Computed values

Compound	Case	Method	Remark	Quadrupole coupling C_Q of ⁶⁷Zn [MHz]	Field-gradient asymmetry η
amorphous In-Zn-O with In:Zn = 1:3	Zn atom (neighbours O at 1.84, 1.84 and 1.89 Å; nearest metal Zn at 2.90 Å; 2.14 Å from the defect) at an O vacancy (charge +2; the missing O was bonded to 2 In and 2 Zn; nearest metals Zn at 2.1 Å, Zn at 2.5 Å, In at 2.5 Å, Zn at 2.9 Å and In at 2.9 Å)	r²SCAN	such values missed their lab check; a learned potential made the glass; includes a lasting rearrangement of the glass	61.6	0.16